crystal & system & functional & z(151.06 fs) − z(0) for CuH [angstrom] & z(195.06 fs) − z(0) for CuH [angstrom] \\
\hline
pristine Cu(110) after an uptake of 1.4 H atoms nm⁻² & recoil ejection of CuH from the surface, kick along the outward normal to the group CuH as a whole with ligands that it shared with its neighbours, which has 7 Cu-Cu and 2 H-Cu bonds to the surface and whose Cu lies 0.51 Å below the highest atom, 0.72 nm² cell at 0 K, one trajectory after a recoil of 4.787 eV & r²SCAN molecular dynamics & 3.52 & 4.00 \\